Computed values

Mn₅Co₃ (Im-3m) / PBEsol (remark: doubtful) / formation energy per atom: 0.03 eV per atom
NbTi₂Mo₃N₆ (P3m1) / BLYP (remark: doubtful: it includes the strain energy of another functional's geometry) / formation energy per atom: -0.73 eV per atom